reaction O2* → 2 O* on Ir(111) precovered with 1.2 (MeCp) per nm², 1.61 nm² of surface per periodic cell by harmonic transition-state theory on r2SCAN+rVV10//rev-vdW-DF2 (remark: the same calculation in rev-vdW-DF2 missed its lab check on clean surfaces' barriers; any barrier to entering the layer is left out) => log10 of the reactive sticking probability at 300 °C, assuming no blocking by the layer 0.0
reaction CpH* → (Cp)* + H* on Rh(111) precovered with 7.9 CO per nm², 1.01 nm² of surface per periodic cell by harmonic transition-state theory on r2SCAN+rVV10//rev-vdW-DF2 (remark: the same calculation in rev-vdW-DF2 missed its lab check on clean surfaces' barriers; any barrier to entering the layer is left out; the slab's lower magnetic state isn't used) => log10 of the reactive sticking probability at 300 °C, assuming no blocking by the layer 0.0
HCOOH* → HCOO* + H* on EtCp-precovered Ru(0001) (1.3 EtCp/nm²), 1.59 nm² of surface per periodic cell by harmonic transition-state theory on rev-vdW-DF2 (remark: this method missed its lab check on clean surfaces' barriers; any barrier to entering the layer is left out) => log10 of the reactive sticking probability at 300 °C, assuming no blocking by the layer 0.0
the reaction MoBr4* → MoBr3* + Br* on Mo(110) precovered with 8.0 N per nm², 1.12 nm² cell by harmonic transition-state theory on r2SCAN+rVV10//rev-vdW-DF2 (remark: the same calculation in rev-vdW-DF2 missed its lab check on clean surfaces' barriers; the saddle has no imaginary mode on a rigid slab; the layer rearranges into a higher form than its reference, and a lower one may exist) => log10 of the reactive sticking probability at 300 °C, assuming no blocking by the layer 0.0
SiHCl<sub>3</sub>* dissociation into SiCl<sub>3</sub>* and H* on the Si-terminated (112) surface of tetragonal MoSi<sub>2</sub> with 12.1 preadsorbed O atoms per nm², 1.24 nm² of surface per periodic cell by harmonic transition-state theory on r2SCAN+rVV10//rev-vdW-DF2 (remark: the same calculation in rev-vdW-DF2 missed its lab check on clean surfaces' barriers; the layer has a lower arrangement that the search missed; the surface itself rearranges; may include a further rebuilding of the surface; only an estimate, as no saddle converged) => log10 of the reactive sticking probability at 300 °C, assuming no blocking by the layer -7.8
reaction AlH3(N(CH3)3)* → AlH3* + N(CH3)3* on Al-terminated θ-CuAl2(001) precovered with 21.9 Cu per nm², 1.46 nm² of surface per periodic cell by harmonic transition-state theory on rev-vdW-DF2 (remark: this method missed its lab check on clean surfaces' barriers; the layer has a lower arrangement that the search missed; the barrier may be far too high, as the path may not begin at the reactant's lowest pose; the surface itself rearranges; counts from the reactant's rearranged layer; the top may be too high, as its layer is in a higher form than the reactant's; the layer is metastable; may be too fast, as any rise to the separated fragments isn't counted) => base-10 logarithm of the reactive sticking coefficient at 300 °C 0.0
reaction RuO4* → RuO3* + O* on Al-terminated RuAl(100) precovered with 2.8 CH3 per nm², 1.07 nm² of surface per periodic cell by harmonic transition-state theory on rev-vdW-DF2 (remark: this method missed its lab check on clean surfaces' barriers; the barrier may be too high, as the path starts above the reactants' lowest state; may be too fast, as any rise to the separated fragments isn't counted) => log10 of the reactive sticking probability at 300 °C, assuming no blocking by the layer 0.0
reaction Ni(tmeda)Cl2* → Ni(CH3N(CH2)CH2CH2N(CH3)CH3)Cl2* + H* on Ni/Si-terminated NiSi(111) precovered with 2.6 Si per nm², 1.54 nm² cell, tmeda: tetramethylethylenediamine by harmonic transition-state theory on rev-vdW-DF2 (remark: this method missed its lab check on clean surfaces' barriers; may be too fast, as any rise to the separated fragments isn't counted) => base-10 logarithm of the reactive sticking coefficient at 300 °C -2.9
reaction Co(acac)2* → Co(CH3C(O)CHC(CH2)O)(acac)* + H* on Al/Co-terminated CoAl(110), acac: acetylacetonate by harmonic transition-state theory on rev-vdW-DF2 (remark: this method missed its lab check on barriers) => base-10 logarithm of the reactive sticking coefficient at 300 °C 0.0
the reaction SiI2* → SiI* + I* on Si-terminated C54-TiSi2(111) precovered with 17.6 Si per nm², 1.36 nm² cell by harmonic transition-state theory on r2SCAN+rVV10//rev-vdW-DF2 (remark: the same calculation in rev-vdW-DF2 missed its lab check on clean surfaces' barriers; the layer has a lower arrangement that the search missed; the surface itself rearranges; the layer rearranges into a lower form than its reference; the search may have missed a lower arrangement of the layer) => base-10 logarithm of the reactive sticking coefficient at 300 °C 0.0
reaction Si<sub>3</sub>H<sub>8</sub>* → SiH<sub>3</sub>SiH<sub>2</sub>SiH<sub>2</sub>* + H* on Ru/Si-terminated CsCl-type RuSi(110) by harmonic transition-state theory on rev-vdW-DF2 (remark: this method missed its lab check on barriers; the surface itself rearranges; it probably has a faster way to split) => base-10 logarithm of the reactive sticking coefficient at 300 °C 0.0
the reaction SiH3CH3* → CH3* + SiH3* on Si/Ti-terminated Ti5Si3(0001) by harmonic transition-state theory on RPBE//rev-vdW-DF2 (remark: the program warned about an electronic state; it probably has a faster way to split) => base-10 logarithm of the reactive sticking coefficient at 300 °C -0.8
reaction AlH3(N(CH3)3)* → AlH2(N(CH3)3)* + H* on Al/Sc-terminated Al3Sc(111) precovered with 6.9 Cl per nm², 1.16 nm² of surface per periodic cell by harmonic transition-state theory on r2SCAN+rVV10//rev-vdW-DF2 (remark: the same calculation in rev-vdW-DF2 missed its lab check on clean surfaces' barriers; may be too fast, as any rise to the separated fragments isn't counted) => log10 of the reactive sticking probability at 300 °C, assuming no blocking by the layer 0.0